Calculated properties

silver metagermanate (Cmc21, orthorhombic) | r2SCAN with spin–orbit coupling (remark: The undoped crystal's own electrons and holes change the coefficient by 10 μV/K or more up to 10¹⁸ per cm³ at 300 K, up to 10²⁰ at 600 K and up to 10²⁰ at 900 K, and the second set's often at heavier doping and lower temperature too. Those values, of which some even have their sign reversed, hang on the gap, and on giving electrons and holes the same relaxation time. r2SCAN usually makes a gap too narrow. HSE06 gives these bands a gap of 1.18 eV) | intrinsic thermopower at 300 K: -318 μV K⁻¹ | intrinsic thermopower at 600 K: -187 μV K⁻¹ | intrinsic thermopower at 900 K: -148 μV K⁻¹